We ran transition-state theory on rev-vdW-DF2//r²SCAN+rVV10 on hydridodimethylaluminium adsorbed on bare Ru(0001) (1.01 nm² cell) (remark: this method missed its lab check on desorption) and found that its Arrhenius E<sub>des</sub> for intact molecular desorption at 250 °C is 2.44 eV, its log10(k<sub>des</sub>/s⁻¹) for molecular desorption at 150 °C is -10.3, its log10(k<sub>des</sub>/s⁻¹) for molecular desorption at 250 °C is -4.7, its log10(k<sub>des</sub>/s⁻¹) for molecular desorption at 350 °C is -1.0 and its log10(k<sub>des</sub>/s⁻¹) for molecular desorption at 450 °C is 1.7.
When tricarbonyl(trimethylenemethane)ruthenium adsorbed on a full inhibitor layer of benzaldehyde (bound by benzaldehyde → benzaldehyde*; 2.2 per nm²), less one molecule per cell, on clean TiN(100) surface (1.78 nm² cell) is calculated with transition-state theory on optB88-vdW//r²SCAN+rVV10 (remark: not checked against measurements; with estimated vibrations), the Arrhenius E<sub>des</sub> for intact molecular desorption at 250 °C is 1.06 eV, the log10(k<sub>des</sub>/s⁻¹) for molecular desorption at 150 °C is 6.7, the log10(k<sub>des</sub>/s⁻¹) for molecular desorption at 250 °C is 9.1 and the log10(k<sub>des</sub>/s⁻¹) for molecular desorption at 350 °C is 10.7.
When MoCl5 adsorbed on a full inhibitor layer of (dimethylamino)trimethylsilane (bound by SiMe3(NMe2) → SiC3H9* + C2H6N*; 1.1 per nm²) on Mo(110) with a (2×1) overlayer of 0.5 ML O in threefold hollow sites (1.82 nm² cell) is calculated with transition-state theory on r²SCAN+rVV10 (remark: not checked against measurements; with estimated vibrations), the Arrhenius E<sub>des</sub> for intact molecular desorption at 400 °C is 2.89 eV, the log10 of the desorption prefactor of the molecularly adsorbed species in s⁻¹ at 400 °C is 17.7, the log10(k<sub>des</sub>/s⁻¹) for molecular desorption at 250 °C is -10.2, the log10(k<sub>des</sub>/s⁻¹) for molecular desorption at 400 °C is -4.0 and the log10(k<sub>des</sub>/s⁻¹) for molecular desorption at 550 °C is 0.0.
When (cyclopentadienyl)indium adsorbed on a full inhibitor layer of (dimethylamino)trimethylsilane (bound by SiMe3(NMe2) + H* → SiC3H9* + C2H7N; 2.5 per nm²) on amorphous HfO<sub>2</sub> surface with an OH density of 6.7 nm⁻² (1.19 nm² cell) is calculated with transition-state theory on rev-vdW-DF2//r²SCAN+rVV10 (remark: not checked against measurements; one patch of a glass that a learned potential made; with estimated vibrations), the Arrhenius E<sub>des</sub> for intact molecular desorption at 250 °C is 0.42 eV, the log10(k<sub>des</sub>/s⁻¹) for molecular desorption at 150 °C is 11.0, the log10(k<sub>des</sub>/s⁻¹) for molecular desorption at 250 °C is 12.0 and the log10(k<sub>des</sub>/s⁻¹) for molecular desorption at 350 °C is 12.7.
We ran transition-state theory on optB88-vdW//r²SCAN+rVV10 on tricarbonyl(trimethylenemethane)ruthenium adsorbed on a full inhibitor layer of aniline (bound by aniline → C6H6N* + ½ H2; 3.9 per nm²) on bare Cu(100) slab (1.01 nm² cell) (remark: not checked against measurements; with estimated vibrations) and found that its Arrhenius E<sub>des</sub> for intact molecular desorption at 250 °C is 0.67 eV, its log10(k<sub>des</sub>/s⁻¹) for molecular desorption at 150 °C is 9.6, its log10(k<sub>des</sub>/s⁻¹) for molecular desorption at 250 °C is 11.1 and its log10(k<sub>des</sub>/s⁻¹) for molecular desorption at 350 °C is 12.1.
We ran transition-state theory on rev-vdW-DF2//r²SCAN+rVV10 on hydridodimethylaluminium adsorbed on a full inhibitor layer of (dimethylamino)trimethylsilane (bound by SiMe3(NMe2) + H* → SiC3H9* + C2H7N; 0.7 per nm²) on methylated a-SiO<sub>2</sub> representing SiOCH, with surface densities of 2.8 nm⁻² for Si-CH<sub>3</sub> and 1.4 nm⁻² for OH (1.45 nm² cell) (remark: not checked against measurements; one patch of a glass that a learned potential made; the slab may have a lower form; with estimated vibrations) and found that its Arrhenius E<sub>des</sub> for intact molecular desorption at 250 °C is 0.72 eV, its log10(k<sub>des</sub>/s⁻¹) for molecular desorption at 150 °C is 10.5 and its log10(k<sub>des</sub>/s⁻¹) for molecular desorption at 250 °C is 12.1.
We ran transition-state theory on optB88-vdW//r²SCAN+rVV10 on tricarbonyl(trimethylenemethane)ruthenium adsorbed on a full inhibitor layer of (dimethylamino)trimethylsilane (bound by SiMe3(NMe2) + H* → SiC3H9* + C2H7N; 3.4 per nm²), less one molecule per cell, on (2×1)-reconstructed Si(100) with each dimer capped by one OH and one H (OH groups all on the same side of the row) (1.18 nm² cell) (remark: not checked against measurements; with estimated vibrations) and found that its Arrhenius E<sub>des</sub> for intact molecular desorption at 250 °C is 0.86 eV, its log10(k<sub>des</sub>/s⁻¹) for molecular desorption at 150 °C is 7.3, its log10(k<sub>des</sub>/s⁻¹) for molecular desorption at 250 °C is 9.3 and its log10(k<sub>des</sub>/s⁻¹) for molecular desorption at 350 °C is 10.6.
We ran transition-state theory on rev-vdW-DF2//r²SCAN+rVV10 on bis(tert-butylimido)bis(dimethylamido)molybdenum adsorbed on w-CoO(0001) with a bridging OH density of 5.7 × 10¹⁴ cm⁻² (Co native oxide model) (1.40 nm² cell) (remark: not checked against measurements; this method nearly closes the oxide's gap) and found that its Arrhenius E<sub>des</sub> for intact molecular desorption at 250 °C is 1.31 eV, its log10(k<sub>des</sub>/s⁻¹) for molecular desorption at 150 °C is 7.5, its log10(k<sub>des</sub>/s⁻¹) for molecular desorption at 250 °C is 10.5 and its log10(k<sub>des</sub>/s⁻¹) for molecular desorption at 350 °C is 12.6.